First-principles data

* TlMo3Te3 (P63/m): a learned potential, on slabs that it relaxed and DFT didn't mean surface energy of the equilibrium shape, from slabs that a learned potential relaxed and DFT didn't 0.38 J/m², share of the equilibrium shape on its main form of face, from slabs that a learned potential relaxed and DFT didn't 83 %, flatness of the equilibrium shape, from slabs that a learned potential relaxed and DFT didn't 1, elongation of the equilibrium shape, from slabs that a learned potential relaxed and DFT didn't 3.86, sphericity of the equilibrium shape, from slabs that a learned potential relaxed and DFT didn't 0.76
* SrScIr (P4/nmm, No. 129): DFT-r2SCAN energy of formation -0.64 eV per atom
* Mn2FeO5 (Cmcm): DFT-r2SCAN net moment 0.25 μB per atom
* Ta10MoB4C9 (P-3m1, No. 164): DFT-r2SCAN net moment 0.00 μB per atom
* Na2BiNbO6 (0001) (R3, No. 146): DFT-r2SCAN surface energy 0.41 J/m²
* VSiO3 (R-3, No. 148): r2SCAN+U energy of formation -2.65 eV per atom
* HoPdGa2 (112) (Cmcm, No. 63): DFT-r2SCAN work function 4.03 eV
* Ti2AgN (P-3m1): DFT-r2SCAN volume 13.6 Å³ per atom
* Ca2HfO4 (Pbam, No. 55): DFT-HSE06 calculated least direct gap 5.48 eV
* (H3O)Ti2O3(HF)F3·2H2O (001) (P21, No. 4): band alignment in G0W0 (on r2SCAN's bands) (remark: from the mean of two faces 2.5 eV apart) ionisation energy by G0W0 9.71 eV, electron affinity by G0W0 at the most stable face 5.54 eV
* Hf9C2N8 (P-1, No. 2): DFT-r2SCAN density 12.42 g/cm³, energy above competing phases 2 meV/atom, cohesive energy 7.59 eV/atom, states at Fermi level 0.18 per eV per atom
* Sc3FeCo8 (R3m, No. 160): DFT-r2SCAN energy of formation -0.20 eV per atom
* GeSi2N4 (P63/m, No. 176): DFT-HSE06 calculated least direct gap 5.14 eV, calculated band gap with spin-orbit coupling 5.01 eV
* ScZrC (R-3m, No. 166): DFT-r2SCAN density 4.70 g/cm³, energy above competing phases 45 meV/atom, cohesive energy 6.43 eV/atom, states at Fermi level 0.46 per eV per atom
* Ca4ScSn3 (I4/mcm): DFT-r2SCAN shear modulus 22 GPa, Young's modulus 56 GPa
* ScAg5 (0001) (P-62m, No. 189): the study of adsorption in HSE06 (starting from r2SCAN's structures) adsorption energy of H by HSE06 -0.30 eV, adsorption energy of CO by HSE06 -0.81 eV, adsorption energy of H less that of CO by HSE06 0.51 eV